Task: estimate the DD-RSH-CAM result for P on the Ga site in GaAl<sub>2</sub>P<sub>3</sub> (space group #9).
Answer: (+/2+) charge transition level above the VBM 1.35 eV, (+/2+) charge transition level below the CBM 1.09 eV, (0/+) charge transition level above the VBM 1.49 eV, (0/+) charge transition level below the CBM 0.94 eV, (-/0) charge transition level above the VBM 2.38 eV and (-/0) charge transition level below the CBM 0.05 eV

Task: estimate the HSE result for a Na-for-Al substitution in w-AlN.
Answer: (2-/-) charge transition level above the VBM 1.85 eV and (2-/-) charge transition level below the CBM 3.75 eV

Q: What does HSE give for a defect pair of a missing La atom and a F-for-O substitution in A-type La<sub>2</sub>O<sub>3</sub> (remark: the host may rearrange around F_O–v_La(0); F_O–v_La can rearrange into a lower defect)?
A: The (2-/0) charge transition level above the VBM is 1.43 eV and the (2-/0) charge transition level below the CBM is 3.87 eV.

Task: estimate the r2SCAN with HSE06 band edges result for a P-for-Ge substitution in zinc-blende Ge<sub>0.5</sub>Si<sub>0.5</sub> (remark: further charges may be stable).
Answer: (0/+) charge transition level above the VBM 1.03 eV and (0/+) charge transition level below the CBM 0.07 eV

Q: What does HSE give for a defect pair of a Mg-for-Ga substitution and a Cu-for-Ga substitution in ZB GaAs?
A: The (2-/-) charge transition level above the VBM is 0.34 eV, the (2-/-) charge transition level below the CBM is 1.01 eV, the (3-/2-) charge transition level above the VBM is 0.94 eV and the (3-/2-) charge transition level below the CBM is 0.41 eV.

Q: What does DD-RSH-CAM give for a N-for-O substitution in NaBa<sub>3</sub>TaO<sub>6</sub> (space group #167) (remark: further charges may be stable)?
A: The (-/0) charge transition level above the VBM is 3.31 eV and the (-/0) charge transition level below the CBM is 3.03 eV.

Q: What does HSE give for a defect pair of substitutional B and substitutional B in cubic diamond (C)?
A: The (-/0) charge transition level above the VBM is 1.35 eV, the (-/0) charge transition level below the CBM is 3.96 eV, the (2-/-) charge transition level above the VBM is 2.73 eV and the (2-/-) charge transition level below the CBM is 2.57 eV.

Task: estimate the HSE result for S on F's site in CaF2 (space group Pnma) (site 4c at 0.48 0.25 0.84) (remark: further charges may be stable).
Answer: (-/0) charge transition level above the VBM 4.62 eV and (-/0) charge transition level below the CBM 5.40 eV

Q: What does r2SCAN+rVV10 with HSE06 band edges give for an Al-for-Ge substitution in low-temperature GeS<sub>2</sub> (space group #43) (8a position with (x, y, z) = (0, 0, 0))?
A: The (-/0) charge transition level above the VBM is 1.09 eV and the (-/0) charge transition level below the CBM is 2.44 eV.

Q: What does HSE give for a Mn-for-Mo substitution in BaMo<sub>3</sub>O<sub>10</sub> (space group #14) (Wyckoff position 4e at (0.35, 0.63, 0.41))?
A: The (0/+) charge transition level above the VBM is 1.25 eV, the (0/+) charge transition level below the CBM is 2.51 eV, the (-/0) charge transition level above the VBM is 2.23 eV, the (-/0) charge transition level below the CBM is 1.54 eV, the (2-/-) charge transition level above the VBM is 2.54 eV and the (2-/-) charge transition level below the CBM is 1.22 eV.

Q: What does HSE give for C on Sb's site in CdSiSb2 (space group I-42d)?
A: The (-/0) charge transition level above the VBM is 0.01 eV and the (-/0) charge transition level below the CBM is 0.93 eV.

Task: estimate the r2SCAN with HSE06 band edges result for a Mg-for-Al substitution in Sr<sub>6</sub>ScAl(BO<sub>3</sub>)<sub>6</sub> (space group #148) (remark: further charges may be stable).
Answer: (-/0) charge transition level above the VBM 1.40 eV and (-/0) charge transition level below the CBM 5.49 eV

Q: What does HSE give for a Li-for-Mg substitution in ordered Mg<sub>0.5</sub>Hg<sub>0.5</sub>Te (space group #122)?
A: The (-/+) charge transition level above the VBM is 0.33 eV and the (-/+) charge transition level below the CBM is 1.30 eV.

Q: What does r²SCAN give for a defect pair of a missing O atom and a Sr-for-Hf substitution in ordered Hf<sub>0.5</sub>Zr<sub>0.5</sub>O<sub>2</sub> (space group #7) (ordered arrangement of the alloy atoms)?
A: The (-/0) charge transition level above the VBM is 3.42 eV, the (2-/-) charge transition level above the VBM is 4.02 eV and the (4-/2-) charge transition level above the VBM is 4.55 eV.

Q: What does r2SCAN+rVV10 with HSE06 band edges give for the Cu vacancy in stannite Cu₂HgSnTe₄?
A: The (-/0) charge transition level above the VBM is 0.03 eV and the (-/0) charge transition level below the CBM is 0.36 eV.

Task: estimate the PBE0 result for a defect pair of the O self-interstitial and a S-for-O substitution in monoclinic HfO<sub>2</sub> (remark: S_O–O_i(+4) has rearranged away from the named sites; S_O–O_i(+2) has rearranged away from the named sites).
Answer: (2+/4+) charge transition level above the VBM 1.77 eV

Task: estimate the HSE result for an Al-for-Mg substitution in ordered Mg<sub>0.5</sub>Cd<sub>0.5</sub>Te (space group #8) (2a position with (x, y, z) = (0, 0, 0)).
Answer: (0/+) charge transition level above the VBM 2.36 eV and (0/+) charge transition level below the CBM 0.03 eV

Q: What does HSE give for a F-for-O substitution in Ca<sub>4</sub>P<sub>6</sub>O<sub>19</sub> (space group #2) (2i position, fractional coordinates 0.18, 0.97, 0.44)?
A: The (-/+) charge transition level above the VBM is 4.58 eV and the (-/+) charge transition level below the CBM is 2.85 eV.

Task: estimate the HSE result for an Al-for-Zn substitution in Cu<sub>2</sub>ZnSiS<sub>4</sub> (space group #31) (remark: further charges may be stable).
Answer: (0/+) charge transition level above the VBM 2.31 eV and (0/+) charge transition level below the CBM 0.36 eV

Task: estimate the HSE result for a N-for-S substitution in ordered Mg<sub>0.8</sub>Cd<sub>0.2</sub>S (space group #119) (crystallographic site 4f, (x, y, z) = (0, 0.5, 0.65)).
Answer: (2+/3+) charge transition level above the VBM 0.29 eV, (2+/3+) charge transition level below the CBM 3.45 eV, (+/2+) charge transition level above the VBM 0.52 eV, (+/2+) charge transition level below the CBM 3.22 eV, (0/+) charge transition level above the VBM 0.76 eV and (0/+) charge transition level below the CBM 2.98 eV

Q: What does HSE give for the H interstitial in CaZn<sub>2</sub>Sb<sub>2</sub> (space group #164)?
A: The (-/+) charge transition level above the VBM is 0.16 eV and the (-/+) charge transition level below the CBM is 0.34 eV.

Q: What does r²SCAN give for Mg on Ti's site next to a vacancy of O in anatase TiO2 (space group I41/amd) (remark: Mg_Ti–v_O(+2) is lower with its parts further apart; the host may rearrange around Mg_Ti–v_O(+2))?
A: The (0/2+) charge transition level above the VBM is 0.19 eV.

Task: estimate the HSE result for an Al-for-Si substitution in Ba<sub>2</sub>Si<sub>5</sub>N<sub>8</sub> (space group #31) (4b site (0.25, 0.66, 0.19)).
Answer: (-/0) charge transition level above the VBM 0.80 eV and (-/0) charge transition level below the CBM 3.33 eV

Q: What does HSE give for O vacancy in Tb3WO6(BO3) (space group P63) (site 6c at 0.2 0.73 0.67) (remark: further charges may be stable; 4f levels left out)?
A: The (+/2+) charge transition level above the VBM is 3.58 eV, the (+/2+) charge transition level below the CBM is 1.28 eV, the (0/+) charge transition level above the VBM is 3.76 eV and the (0/+) charge transition level below the CBM is 1.10 eV.